With r2SCAN+rVV10, we obtain for the scandium zirconium chloride ScZr₂Cl₇ [P312] a volume of 24.6 Å³/atom.